Task: estimate the r²SCAN result for Bi₂RuFeO₆ (space group P4/mmm, #123) (at a pressure of 5 GPa).
Answer: change in cell volume -2.438 %

Q: What does r²SCAN give for La₂NiVO₆ (space group R3̄, #148) (at a pressure of 4.5 GPa)?
A: The change in cell volume is -2.360 %.

Q: What does r²SCAN give for hexagonal zirconium monoxide (space group P6̄2m, #189) (at a pressure of 15 GPa)?
A: The change in cell volume is -6.067 %.

Q: What does r²SCAN+D3(BJ) give for As₁₀Te₃ (space group R3̄m, #166) (at a pressure of 1.5 GPa)?
A: The change in cell volume is -3.673 %.

Q: What does r²SCAN give for Co2PdGeSi2 (space group P4/mmm) (at 3 GPa)?
A: The change in cell volume is -1.628 %.

Q: What does GGA-PBEsol give for EuSrTi₂O₆ (space group I4̄2m, #121) (at a pressure of 4 GPa)?
A: The change in cell volume is -2.025 %.

Task: estimate the HSE06+D3 result for tetragonal CHN (at a pressure of 1.5 GPa).
Answer: change in cell volume -14.77 %

Task: estimate the r²SCAN+D3(BJ) result for NbWZr₂S₈ (space group P3m1, #156) (at a pressure of 0.5 GPa).
Answer: change in cell volume -1.272 %

Q: What does r²SCAN give for Ir8Ni (space group I4/mmm) (at 5 GPa)?
A: The change in cell volume is -1.347 %.

Q: What does HSE give for ordered AlAs₀.₃₇₅Sb₀.₆₂₅ (space group R3m, #160) (at a pressure of 4 GPa)?
A: The change in cell volume is -5.559 %.

Q: What does HSE06+D3 give for C₅H₅NO (space group P4₁2₁2, #92) (at a pressure of 4 GPa)?
A: The change in cell volume is -16.68 %.

Task: estimate the r²SCAN result for ordered SrHf₀.₅Ti₀.₅Se₃ (space group P4mm, #99) (at a pressure of 1.5 GPa).
Answer: change in cell volume -2.939 %